r2SCAN+rVV10 gives RuO2 in P42/mnm a ρ of 7.08 g cm⁻³, an E_coh of 5.37 eV/atom and an electronic density of states at the Fermi level N(EF) of 0.379 per eV per atom. In experiments on RuO2 (P42/mnm), the density is 6.97 g/cm³ (tetragonal, relative density) and the cohesive energy is 5.02 eV per atom (heats of formation).
r2SCAN+rVV10 predicts that HoMnPS in Pnma, no. 62 has a ρ of 5.42 g cm⁻³ and an energy above the lowest-energy combination of other phases of 63 meV atom⁻¹.
r2SCAN+U+rVV10 predicts that CrSnSeO4 in P-1, no. 2 has a ρ of 5.47 g cm⁻³ and an energy above the lowest-energy combination of other phases of 54 meV atom⁻¹.
r2SCAN gives BeP in F-43m, no. 216 a ρ of 2.19 g cm⁻³, an energy above the lowest-energy combination of other phases of 431 meV atom⁻¹, an E_coh of 3.52 eV/atom and an electronic density of states at the Fermi level N(EF) of 0.56 per eV per atom.
r2SCAN gives V2RuAg in P4/mmm, no. 123 a ρ of 8.89 g cm⁻³, an energy above the lowest-energy combination of other phases of 183 meV atom⁻¹, an E_coh of 4.72 eV/atom and an electronic density of states at the Fermi level N(EF) of 0.68 per eV per atom.
r2SCAN gives CuAsO3 in Pnna, no. 52 a ρ of 3.50 g cm⁻³, an energy above the lowest-energy combination of other phases of 178 meV atom⁻¹ and an E_coh of 3.97 eV/atom.
r2SCAN predicts that Sr2Lu2O5 in P21/m, no. 11 has a ρ of 7.55 g cm⁻³, an energy above the lowest-energy combination of other phases of 33 meV atom⁻¹ and an E_coh of 6.39 eV/atom.
r2SCAN+rVV10 gives Lu3RhO6 in Ia-3, no. 206 a ρ of 9.18 g cm⁻³, an energy above the lowest-energy combination of other phases of 92 meV atom⁻¹ and an E_coh of 6.73 eV/atom.
r2SCAN+U predicts that Mg2CdFeSb8O24 in Pmmm, no. 47 has a ρ of 6.29 g cm⁻³ and an energy above the lowest-energy combination of other phases of 20 meV atom⁻¹.
PBEsol predicts that ZrNb2Fe4Si in R3m, no. 160 has a ρ of 8.13 g cm⁻³, an energy above the lowest-energy combination of other phases of 46 meV atom⁻¹ and an electronic density of states at the Fermi level N(EF) of 0.97 per eV per atom.
r2SCAN predicts that Ta3FeRu4 in Pbam, no. 55 has a ρ of 13.85 g cm⁻³, an energy above the lowest-energy combination of other phases of 90 meV atom⁻¹, an E_coh of 7.00 eV/atom and an electronic density of states at the Fermi level N(EF) of 0.41 per eV per atom.
r2SCAN predicts that ZrNb3Mn4Si4 in Pm, no. 6 has a ρ of 6.61 g cm⁻³, an energy above the lowest-energy combination of other phases of 17 meV atom⁻¹, an E_coh of 5.35 eV/atom and an electronic density of states at the Fermi level N(EF) of 0.35 per eV per atom.
r2SCAN predicts that Ag3GaSiO5 in P-4, no. 81 has a ρ of 6.21 g cm⁻³, an energy above the lowest-energy combination of other phases of 63 meV atom⁻¹ and an E_coh of 4.49 eV/atom.
r2SCAN predicts that TiFeSb4 in P4/nbm, no. 125 has a ρ of 7.65 g cm⁻³, an energy above the lowest-energy combination of other phases of 153 meV atom⁻¹ and an E_coh of 3.31 eV/atom.
r2SCAN gives CaNi3Se4 in Imm2, no. 44 a ρ of 5.92 g cm⁻³, an energy above the lowest-energy combination of other phases of 45 meV atom⁻¹, an E_coh of 4.07 eV/atom and an electronic density of states at the Fermi level N(EF) of 0.06 per eV per atom.
r2SCAN predicts that Ba2Ca3O5 in P3, no. 143 has a ρ of 4.57 g cm⁻³, an energy above the lowest-energy combination of other phases of 75 meV atom⁻¹ and an E_coh of 5.41 eV/atom.